DFT results

Within HSE06, BeCd4S5 (#82) is found to have a cell length a of 8.935 Å, a unit-cell parameter c of 5.692 Å, a ρ_calc of 4.524 g cm⁻³, a nearest-neighbor distance averaged over all atoms of 2.333 Å, a shortest Be–neighbor distance in the first coordination shell of 2.135 Å and a maximum first-shell Be–neighbour separation r_max of 2.135 Å. KPuCO5 (#194) was studied in r2SCAN, where its net magnetization equals 0.38 μB per atom.